Computed values

## near-interfacial V_O in an amorphous HfO2/SiO2 bilayer, both layers amorphous, within non-crystalline HfO2, 0.3 Å from interface no. 1
HSE06 results
remark: one site in one model; a metastable level; this method missed its lab check
(+1/0) charge transition level above the VBM of amorphous HfO2: 2.33 eV

## α-alumina, N_O–V_O complex, charge 0, spin 1/2, about C1 symmetry, nucleus: Al with 5 O at 1.85 to 1.94 Å, with the most spin
PBEsol on HSE06 geometries results
quadrupole coupling constant CQ(²⁷Al): 6.07 MHz
integrated spin magnetization in the atom's Voronoi volume: 0.249 electrons

## InGaZnO4 (amorphous), O atom (neighbours Zn at 2.04 Å (which has 4 O), In at 2.08 Å (4 O), In at 2.29 Å (6 O), In at 2.45 Å (5 O); 2.83 Å from the defect) at an O vacancy holding one H (charge +1; as H on metal; the missing O was bonded to 1 In and 2 Zn; nearest metals Zn at 2.0 Å, In at 2.1 Å, Zn at 2.3 Å, Ga at 2.8 Å and Ga at 3.0 Å)
HSE06 ΔSCF on r2SCAN geometries results
remark: not checked against measurements; a learned potential made the glass; without the cell's charged background, about 0.2 eV higher per unit of positive charge
O 1s chemical shift in binding energy, referenced to the average of all O sites in the defect-free film: -0.23 eV

## α-quartz silica (P3_221, No. 154), O_i, q = +1, point group C1
PBEsol at r2SCAN's lattice results
O–O bond length at the defect: 1.343 Å

## indium gallium oxide (amorphous, 1 In per 1 Ga), O atom (bonded to 2 In and 1 Ga; to 1 In and 2 Ga without the defect; 2.72 Å from the defect) at an O vacancy (charge +2; the missing O was bonded to 1 In and 2 Ga; nearest metals In at 2.1 Å, Ga at 2.2 Å, Ga at 2.3 Å, Ga at 2.7 Å and Ga at 3.2 Å)
r2SCAN results
remark: such values missed their lab check; a learned potential made the glass; includes a lasting rearrangement of the glass
¹⁷O C_Q: 5.89 MHz
EFG tensor asymmetry: 0.67

## the reaction CH3NH* → CH3N* + H* on Si-terminated C49-TiSi2(021) (axes a < c < b)
optB88-vdW//rev-vdW-DF2 results
remark: not checked against measurements
ΔE_rxn (species adsorbed separately): 0.02 eV

## GaN (gallium nitride), Ga_N, overall spin moment 0 μB when the defect charge is +4, 1 μB when it is +3
DD-r2SCAN results
remark: one charge is never the lowest (negative U)
ε(+3/+4) − Ev: 1.16 eV
Ec − ε(+3/+4): 2.53 eV

## wurtzite Al0.67Sc0.33N with 50% Ga on the cation sublattice, zero external stress, random alloy modelled by one Ga24Sc16Al8N48 SQS
HSE06 on r2SCAN+rVV10 geometries results
remark: this method missed its lab check
calculated energy gap (counting any defect levels): 4.0 eV

## SiHN(CH3)2/RhSi(011) (MnP-type, Si-terminated, axes b < a < c)
optB88-vdW//rev-vdW-DF2 results
remark: the same calculation in rev-vdW-DF2 missed its lab check
reaction energy of formation from gaseous CH4, NH3, SiH4 and H2: -0.36 eV

## 4H-SiC (P63mc), Ti on Si's site, 4H polytype, quasi-cubic (k) Si site, neutral, 1e20 defects/cm³
r2SCAN + T-matrix and Boltzmann transport results
remark: this method missed its lab check
mode-averaged phonon scattering rate at 2 THz due solely to defect-induced mass disorder: 0.037 ns⁻¹
mode-averaged phonon scattering rate at 3 THz due solely to defect-induced mass disorder: 0.21 ns⁻¹
mode-averaged phonon scattering rate at 4 THz due solely to defect-induced mass disorder: 0.80 ns⁻¹
mode-averaged phonon scattering rate at 6 THz due solely to defect-induced mass disorder: 7.5 ns⁻¹
mode-averaged phonon scattering rate at 8 THz due solely to defect-induced mass disorder: 58 ns⁻¹
mode-averaged phonon scattering rate at 12 THz due solely to defect-induced mass disorder: 33 ns⁻¹

## sinoite (disilicon dinitride oxide), Ag_i
r2SCAN with HSE06 band edges results
remark: a lower state may be missing; the carriers may be the host's own; such peaks were too low in GaN
emission maximum assuming radiative hole capture by a center of charge -1: 3.14 eV

## MoSi2 (molybdenum disilicide) (I4/mmm, No. 139), Mo randomly substituted for Si, 9% of Si sites, equivalent to 5.8 per 100 total lattice sites
r2SCAN on PBEsol geometries results
remark: run without spin, though such a defect may be magnetic
electronic density of states at the Fermi energy, N(EF): 0.23 states/(eV atom)

## C vacancy close to the SiO2/4H-SiC interface, SiO2 covering both polar faces of the 4H-SiC, 1.3 Å from the SiO2/4H-SiC(0001) interface (Si face, interface 1), on the SiC side, site bonded to 4 Si
TASK results
remark: one site in one model; the defect moves or rebonds away from this site; the same calculation in HSE06 missed its lab check
(+2/+1) charge transition level above the VBM of 4H-SiC: 1.28 eV

## indium zinc oxide (amorphous, 1 In per 3 Zn), Zn atom (neighbours O at 1.98, 2.02, 2.03 and 2.18 Å; nearest metal Zn at 2.92 Å; 2.1 Å from the defect) at an O vacancy (charge +1; the missing O was bonded to 4 Zn; nearest metals Zn at 1.9 Å, Zn at 2.1 Å, Zn at 2.3 Å, Zn at 2.4 Å and Zn at 3.4 Å)
LAK on r2SCAN geometries results
remark: a learned potential made the glass; the structure isn't a minimum in HSE06; it may ionize in a larger cell; this form is never the stable one in HSE06
integrated s spin density within the atom's PAW sphere: 0.010 electrons
np↑ − np↓ within the atomic PAW sphere: 0.011 electrons
d component of the site-projected spin magnetisation (PAW sphere): 0.010 electrons

## the gas-phase dissociative electron attachment e⁻ + Si2H5 → SiH3SiH + H⁻
B2GP-PLYP-D3(BJ)//ωB97X-D3(BJ) results
remark: not checked against measurements
thermochemical threshold at 0 K: 2.53 eV

## gaseous ZnMe(NCO), name: (isocyanato)(methyl)zinc
CCSD(T)//ωB97X-D3(BJ) results
remark: not checked against measurements
vertical ionization potential: 10.50 eV
AIE: 10.29 eV
adiabatic electron affinity EA_ad: 0.22 eV
anion vertical detachment energy: 1.35 eV

## the reaction C2H5* → CH3* + CH2* on Al/Ir-terminated IrAl(110)
RPBE//rev-vdW-DF2 results
activation barrier relative to the adsorbed reactant: 1.70 eV

## the reaction NH* → H* + N* on Co/Si-terminated CoSi2(110)
r2SCAN+rVV10//rev-vdW-DF2 results
remark: the same calculation in rev-vdW-DF2 missed its lab check
activation barrier relative to the adsorbed reactant: 1.75 eV

## (111) face of Si with one Si–H bond per top-layer atom, ordered monolayer of the alkyne C6H10 (Si-H* + R-C≡CH → Si-CH=CHR*, R = butyl), 3.13 molecules/nm², 2 per cell
optB88-vdW on rev-vdW-DF2 geometries results
remark: not checked against measurements
energy of reaction per attached molecule starting from the unfunctionalised substrate and the gas (negative if downhill): -2.39 eV

## CuAl2 (I4/mcm), O-O pair (interstitial O), θ phase structure, 96-site supercell
PBEsol on rescaled r2SCAN geometries results
remark: not checked against measurements; only an order of magnitude, with no vibrational entropy
log₁₀ K_pair at 100 °C (dilute-limit equilibrium ratio of pair concentration to the product of isolated-solute concentrations, all per host atom): 5.8
log₁₀ K_pair at 400 °C (dilute-limit equilibrium ratio of pair concentration to the product of isolated-solute concentrations, all per host atom): 3.4

## bixbyite indium oxide, N_O–V_In complex, charge +4, C1 symmetry, local vibrational mode: the highest of 6 found about its light atoms
r2SCAN results
remark: its lab check passed, but had no case like this; further local modes may be missing
harmonic vibrational frequency: 1491 cm-1
harmonic LVM frequency (defect nitrogen as ¹⁵N instead of ¹⁴N): 1456 cm-1

## aqueous oxidation of the Si-Si bond of SiH-Si under the dimer of a nine-atom cage cut from Si(100) and capped with H (a cluster model of silicon) by H2O2, alternative to the lowest reaction path found, via single-step oxidation, 3 extra explicit waters, c(etchant) = 1 mol/L
ωB97M-V/SMD//B3LYP-D4 results
remark: this method missed its lab check
maximum Gibbs energy rise from the reactants or any minimum to a later transition state at 25 °C: 133.7 kJ/mol

## gas-phase ion-pair formation e⁻ + MoCl5(NHMe2) → MoCl4(NHMe2)⁺ + Cl⁻ + e⁻
PBE0-D3(BJ)//ωB97X-D3(BJ) results
remark: not checked against measurements
thermochemical threshold at 0 K: 6.39 eV

## reaction IrCp(CO)2* + O* → Ir(CO)2* + cyclo[CH(O)CHCHCHCH]* on Ir(211)
harmonic transition-state theory on r2SCAN+rVV10//rev-vdW-DF2 results
remark: the same calculation in rev-vdW-DF2 missed its lab check on barriers; a pose with a barely broken bond is lower; a much lower path may exist; only an estimate, as no saddle converged
log10 of the forward rate constant in s⁻¹ at 200 °C, per site at unit coverages: -14.6
log10 of the forward rate constant in s⁻¹ at 300 °C, per site at unit coverages: -9.8
log10 of the forward rate constant in s⁻¹ at 400 °C, per site at unit coverages: -6.5